DFT results

We ran r2SCAN on Ga interstitial migration in m-zirconia (path: the lowest for long-range travel along one line, charge +1) (remark: a rival form or path lies close; not checked against measurements) and found that its minimum eigenvalue of ΔP_ij = P_ij(saddle) − ⟨P_ij(ground state)⟩, averaged over orientations, P being the elastic dipole tensor (positive for expansion) is 0.0 eV, its intermediate principal component of the activation elastic dipole, saddle point minus orientation-averaged ground state (positive if it expands the crystal) is 14.3 eV and its highest principal value of the activation elastic dipole tensor (saddle point minus orientation-averaged ground state, positive for expansion) is 17.9 eV. When Be migration by the vacancy mechanism in β-Ga2O3 [C2/m] (path: the lowest for long-range travel along one line, on Ga's site, paired with a vacancy of Ga, charge -4) is calculated with r2SCAN (remark: the pair may not be bound; a rival form or path lies close; not checked against measurements), the minimum eigenvalue of ΔP_ij = P_ij(saddle) − ⟨P_ij(ground state)⟩, averaged over orientations, P being the elastic dipole tensor (positive for expansion) is -3.7 eV, the intermediate principal component of the activation elastic dipole, saddle point minus orientation-averaged ground state (positive if it expands the crystal) is 2.0 eV and the highest principal value of the activation elastic dipole tensor (saddle point minus orientation-averaged ground state, positive for expansion) is 9.4 eV. When Ar interstitial migration in baddeleyite-type hafnium oxide (path: the lowest for long-range travel within one plane, charge 0) is calculated with PBEsol (remark: not checked against measurements), the minimum eigenvalue of ΔP_ij = P_ij(saddle) − ⟨P_ij(ground state)⟩, averaged over orientations, P being the elastic dipole tensor (positive for expansion) is -1.9 eV, the intermediate principal component of the activation elastic dipole, saddle point minus orientation-averaged ground state (positive if it expands the crystal) is 13.5 eV and the highest principal value of the activation elastic dipole tensor (saddle point minus orientation-averaged ground state, positive for expansion) is 25.6 eV. We ran r2SCAN on Ge interstitial migration in beta-silicon nitride (path: the lowest for long-range travel along one line, charge 0) (remark: not checked against measurements) and found that its minimum eigenvalue of ΔP_ij = P_ij(saddle) − ⟨P_ij(ground state)⟩, averaged over orientations, P being the elastic dipole tensor (positive for expansion) is -1.7 eV, its intermediate principal component of the activation elastic dipole, saddle point minus orientation-averaged ground state (positive if it expands the crystal) is 0.2 eV and its highest principal value of the activation elastic dipole tensor (saddle point minus orientation-averaged ground state, positive for expansion) is 0.2 eV. We ran HSE06 on Ru interstitial migration in zinc-blende silicon carbide (path: the lowest for long-range travel, charge +2) (remark: a rival form or path lies close; not checked against measurements) and found that its minimum eigenvalue of ΔP_ij = P_ij(saddle) − ⟨P_ij(ground state)⟩, averaged over orientations, P being the elastic dipole tensor (positive for expansion) is -3.6 eV, its intermediate principal component of the activation elastic dipole, saddle point minus orientation-averaged ground state (positive if it expands the crystal) is 3.7 eV and its highest principal value of the activation elastic dipole tensor (saddle point minus orientation-averaged ground state, positive for expansion) is 12.4 eV. When Mn migration by the interstitial mechanism in wurtzite ZnO [P63mc] (path: the lowest for long-range travel, charge +2) is calculated with PBEsol (remark: a rival form or path lies close; the supercell may bias an open shell's anisotropy; not checked against measurements), the minimum eigenvalue of ΔP_ij = P_ij(saddle) − ⟨P_ij(ground state)⟩, averaged over orientations, P being the elastic dipole tensor (positive for expansion) is -0.9 eV, the intermediate principal component of the activation elastic dipole, saddle point minus orientation-averaged ground state (positive if it expands the crystal) is 1.8 eV and the highest principal value of the activation elastic dipole tensor (saddle point minus orientation-averaged ground state, positive for expansion) is 3.8 eV. When Au-vacancy-assisted migration of Au-site Pt in Au (gold) (path: the lowest for long-range travel) is calculated with PBEsol (remark: a rival form or path lies close; this method missed its lab check), the minimum eigenvalue of ΔP_ij = P_ij(saddle) − ⟨P_ij(ground state)⟩, averaged over orientations, P being the elastic dipole tensor (positive for expansion) is 0.4 eV, the intermediate principal component of the activation elastic dipole, saddle point minus orientation-averaged ground state (positive if it expands the crystal) is 1.6 eV and the highest principal value of the activation elastic dipole tensor (saddle point minus orientation-averaged ground state, positive for expansion) is 7.6 eV. We ran HSE06 on Al-vacancy-assisted migration of Al-site Si in AlN (aluminum nitride) (path: the lowest for long-range travel within one plane, charge -2) (remark: a rival form or path lies close; not checked against measurements) and found that its minimum eigenvalue of ΔP_ij = P_ij(saddle) − ⟨P_ij(ground state)⟩, averaged over orientations, P being the elastic dipole tensor (positive for expansion) is -14.5 eV, its intermediate principal component of the activation elastic dipole, saddle point minus orientation-averaged ground state (positive if it expands the crystal) is -7.7 eV and its highest principal value of the activation elastic dipole tensor (saddle point minus orientation-averaged ground state, positive for expansion) is 3.8 eV. When F migration by the interstitial mechanism in α-Al2O3 [R-3c] (path: the lowest for long-range travel, charge -1) is calculated with r2SCAN (remark: not checked against measurements), the minimum eigenvalue of ΔP_ij = P_ij(saddle) − ⟨P_ij(ground state)⟩, averaged over orientations, P being the elastic dipole tensor (positive for expansion) is -3.8 eV, the intermediate principal component of the activation elastic dipole, saddle point minus orientation-averaged ground state (positive if it expands the crystal) is 2.4 eV and the highest principal value of the activation elastic dipole tensor (saddle point minus orientation-averaged ground state, positive for expansion) is 16.3 eV. We ran PBEsol on Ag vacancy diffusion in Ag (silver) (path: a nearest-neighbour hop) (remark: this method missed its lab check) and found that its minimum eigenvalue of ΔP_ij = P_ij(saddle) − ⟨P_ij(ground state)⟩, averaged over orientations, P being the elastic dipole tensor (positive for expansion) is -0.1 eV, its intermediate principal component of the activation elastic dipole, saddle point minus orientation-averaged ground state (positive if it expands the crystal) is 0.7 eV and its highest principal value of the activation elastic dipole tensor (saddle point minus orientation-averaged ground state, positive for expansion) is 5.7 eV. When P interstitial migration in GaN (gallium nitride) (path: the lowest for long-range travel within one plane, charge +3) is calculated with PBEsol (remark: not checked against measurements), the minimum eigenvalue of ΔP_ij = P_ij(saddle) − ⟨P_ij(ground state)⟩, averaged over orientations, P being the elastic dipole tensor (positive for expansion) is -15.1 eV, the intermediate principal component of the activation elastic dipole, saddle point minus orientation-averaged ground state (positive if it expands the crystal) is 4.7 eV and the highest principal value of the activation elastic dipole tensor (saddle point minus orientation-averaged ground state, positive for expansion) is 17.7 eV. When Al-vacancy-assisted migration of Al-site vanadium in Al (aluminum) (path: the lowest for long-range travel) is calculated with r2SCAN (remark: the same calculation in PBEsol missed its lab check), the minimum eigenvalue of ΔP_ij = P_ij(saddle) − ⟨P_ij(ground state)⟩, averaged over orientations, P being the elastic dipole tensor (positive for expansion) is -1.3 eV, the intermediate principal component of the activation elastic dipole, saddle point minus orientation-averaged ground state (positive if it expands the crystal) is 1.5 eV and the highest principal value of the activation elastic dipole tensor (saddle point minus orientation-averaged ground state, positive for expansion) is 7.9 eV.